First-principles data

HSEsol gives a (1 0 0)-oriented surface of RbSrSb in P4/nmm, no. 129 (5.6 Å thin film) a calculated bandgap energy of 1.1 eV.
r2SCAN+SOC predicts that the neutral aluminum vacancy (next to 3 Ni and 3 Pt) in Pt2NiCuAl6 in P3m1, no. 156 (30-atom supercell, elemental reference states) (remark: doubtful) has an energy of formation of 2.7 eV.
PBEsol gives a tellurium atom occupying a chlorine lattice site in a sheet of CaZnAsCl (1 out of 8) a substitution energy of 3.2 eV.
r2SCAN gives TiCuAu8 in C2/m, no. 12 a formation energy per atom of -0.1 eV per atom.
PET-OMAD-S (machine-learned potential) gives Pb4SSe3 in C2/m, no. 12 a V/N of 28 A^3/atom.
MACE-MPA-0 (machine-learned potential) gives Hf2ScPt2Ag3 in Amm2, no. 38 a V/N of 19 A^3/atom.
PBEsol gives a (1 1 0)-oriented surface of Hf3Zn2 in P4/mmm, no. 123 (6.8 Å thin film) a work function φ of 4.3 eV.
mTASK gives Ti4IrAu in P4/mmm, no. 123 an electronic density of states near the Fermi level (within about 0.2 eV) of 0.386 states/eV per atom.
r2SCAN predicts that SrCa3Au2P2 in Cm (remark: doubtful) has an electron band mass of 0.50 m_e.
PBEsol+DMFT predicts that Zn substituting for Ge in Fe13Ge3 in Pm-3m (1 in 6) has a long-time d-shell moment in the paramagnet (maximum over sites) of 2.410 Bohr magnetons and a max. d-shell μ_inst of 2.648 Bohr magnetons.
PBEsol predicts that Rb2VSe5 in C2, no. 5 (remark: not the ground state) has a V/N of 32 A^3/atom.
r2SCAN gives Ga substituting for In (site 1 of 2) in Sc4NiIn3 in P4/mmm (1 in 12) an a of 3.198 Å, a c-axis length of 15.98 Å, an average nearest-neighbor distance at the 12-coordinate dopant site of 3.114 Å and a relative change in volume per atom of -1.050 %.